Computed values

## TiMoN₂ (P3m1)
MACE-MPA-0 (machine-learned potential) results
volume: 9.9 Å3/atom

## Co₂HfSi₂ (I4/mmm)
MACE-MPA-0 (machine-learned potential) results
volume: 13.5 Å3/atom